Calculated properties

Task: estimate the AM05 result for a 2D form of MgI₂.
Answer: electron affinity 2.7 eV

Q: What does WC give for hexagonal FeGe (P6/mmm) (spins alternating (0001) planes)?
A: The net magnetic moment is 0.0 μB/atom.
Measurements on FeGe (B20, P213) find a saturation moment per atom of 0.5 μB (bulk, field-saturated helimagnet).

Task: estimate the revPBE result for MoWGeSi₃ (Cm) (+1% biaxial strain in the (001) plane).
Answer: density of states within about 0.2 eV of the Fermi level 0.112 states/eV per atom

Q: What does DFT-PBE give for a 2D form of BiSb₃Se₂Te₄ (+0.5% biaxial strain in its plane)?
A: The energy relative to the unstrained cell is 0.329 meV/atom and the mean in-plane stress, positive in tension is 0.363 N/m.

Q: What does HSE06@PBE give for Cd5ZnS5Se (P2)?
A: The calculated band gap is 2.0 eV.

Q: What does DFT-PBE give for half-Heusler NiErSb?
A: The net magnetic moment is 0.9 μB/atom.

Q: What does DFT-PBE give for Fe₃P (I4̄)?
A: The density is 7.373 g/cm³, the mean distance to the nearest neighbour is 2.264 Å, the lattice constant a is 9.044 Å, the lattice constant c is 4.373 Å and the mean distance from the Fe site to its first shell of neighbours is 2.566 Å.
Experimentally, Fe3P (I-4) has a density of 7.132 g/cm³ (X-ray) and a = 9.1, c = 4.45 Å (tetragonal).

Task: estimate the DFT-PBE result for Sn2STe (Pm) (+0.75% biaxial strain in the (010) plane).
Answer: energy relative to the unstrained cell 0.525 meV/atom and mean in-plane stress, positive in tension 0.344 GPa